At the DFT-r2SCAN level, PtPdNi2Ge4 (Pm) shows a d_min(Pt–first shell) of 2.410 Å and a longest Pt–neighbour distance in the first coordination sphere of 2.927 Å.
At the rev-vdW-DF2 level, Sn3PtSe8 (C2/m, monoclinic) shows a d_min(Pt–first shell) of 2.537 Å and a longest Pt–neighbour distance in the first coordination sphere of 2.540 Å.
At the DFT-PBE level, Mn5Pt2Pd3 (P2/m, monoclinic) shows a d_min(Pt–first shell) of 2.699 Å and a longest Pt–neighbour distance in the first coordination sphere of 2.986 Å.
At the DFT-PBEsol level, PtPdSi2 (P21/m, monoclinic) shows a d_min(Pt–first shell) of 2.430 Å and a longest Pt–neighbour distance in the first coordination sphere of 2.912 Å.
According to DFT-PBE, PtNi3Ti2Si2 (Pm, monoclinic) has a d_min(Pt–first shell) of 2.443 Å and a longest Pt–neighbour distance in the first coordination sphere of 2.898 Å.
At the DFT-PBE level, IrPt3Si4 (Pm, monoclinic) shows a d_min(Pt–first shell) of 2.414 Å and a longest Pt–neighbour distance in the first coordination sphere of 2.970 Å.
At the r2SCAN+D3(BJ) level, ordered PtS0.25SeTe0.75 (Pm, monoclinic) shows a d_min(Pt–first shell) of 2.459 Å and a longest Pt–neighbour distance in the first coordination sphere of 2.658 Å.
At the DFT-PBEsol level, Ni2PtPd (C2/m, monoclinic) shows a d_min(Pt–first shell) of 2.579 Å and a longest Pt–neighbour distance in the first coordination sphere of 2.666 Å.